DFT results

Q: What does DFT-r2SCAN give for the complex formed by a silicon atom occupying a zirconium lattice site and a scandium atom occupying a zirconium lattice site (Si_Zr–Sc_Zr) in m-zirconium dioxide (charge -1, atom: Sc with 7 O at 2.06 to 2.33 Å, part of the defect)?
A: The Sc Bader charge q (ground state) is 2.09 e.